Calculated properties

PtRuSi2Y (I-4m2) was studied in r²SCAN, where its field gradient Vzz (Pt) equals 3.70 ×10²¹ V/m², its field gradient's asymmetry (Pt) equals 0.00, its field gradient Vzz (Si) equals -1.49 ×10²¹ V/m² and its field gradient's asymmetry (Si) equals 0.26.
Within r²SCAN, PtAu6Zn (I4/mmm) is found to have a field gradient Vzz (Pt) of -13.7 ×10²¹ V/m² and a field gradient's asymmetry (Pt) of 0.00.
Within r²SCAN, In2LaPtRh (P4/nmm) is found to have a field gradient Vzz (Pt) of -2.99 ×10²¹ V/m² and a field gradient's asymmetry (Pt) of 0.00.
Au4Sb (I4/m) was studied in r²SCAN, where its field gradient Vzz (Au) equals 4.62 ×10²¹ V/m², its field gradient's asymmetry (Au) equals 0.50, its quadrupole coupling size (Au) equals 61.1 MHz and its highest NQR line (Au) equals 31.8 MHz.
Within r²SCAN, CoPtTi2 (P2/m) is found to have a field gradient Vzz (Pt) of -10.4 ×10²¹ V/m² and a field gradient's asymmetry (Pt) of 0.97.
Within r2SCAN+U, Sr2CuIrO6 (I4/m) is found to have a field gradient Vzz (Ir) of -5.54 ×10²¹ V/m², a field gradient's asymmetry (Ir) of 0.08, a quadrupole coupling size (Ir) of 109 MHz and a highest NQR line (Ir) of 54.7 MHz.
Within r²SCAN, Al4AuY5 (P4/mmm) is found to have a field gradient Vzz (Au) of -3.24 ×10²¹ V/m², a field gradient's asymmetry (Au) of 0.00, a quadrupole coupling size (Au) of 42.9 MHz and a highest NQR line (Au) of 21.5 MHz.
BaRuB (P4/nmm) was studied in r2SCAN+rVV10, where its field gradient Vzz (Ba) equals -14.3 ×10²¹ V/m², its quadrupole coupling size (Ba) equals 81.7 MHz, its highest NQR line (Ba) equals 40.9 MHz and its field gradient Vzz (Ru) equals 17.2 ×10²¹ V/m².
Within r²SCAN, IrZnSn4 (C2/m) is found to have a field gradient Vzz (Ir) of 2.81 ×10²¹ V/m², a field gradient's asymmetry (Ir) of 0.63, a quadrupole coupling size (Ir) of 55.4 MHz and a highest NQR line (Ir) of 29.5 MHz.
Within r²SCAN, Sr3PtSn2 (Pnma) is found to have a field gradient Vzz (Pt) of 30.0 ×10²¹ V/m² and a field gradient's asymmetry (Pt) of 0.43.
La5IrAu2 (Pbam) was studied in r²SCAN, where its field gradient Vzz (Ir) equals -9.32 ×10²¹ V/m², its field gradient's asymmetry (Ir) equals 0.17, its quadrupole coupling size (Ir) equals 184 MHz, its highest NQR line (Ir) equals 92.4 MHz, its field gradient Vzz (Au) equals -27.8 ×10²¹ V/m² and its field gradient's asymmetry (Au) equals 0.38.
Within r²SCAN, Hg2IrF8 (C2/m) is found to have a field gradient Vzz (Hg) of 15.8 ×10²¹ V/m², a field gradient's asymmetry (Hg) of 0.58, a quadrupole coupling size (Hg) of 148 MHz, a highest NQR line (Hg) of 77.8 MHz, a field gradient Vzz (Ir) of -41.6 ×10²¹ V/m² and a field gradient's asymmetry (Ir) of 0.49.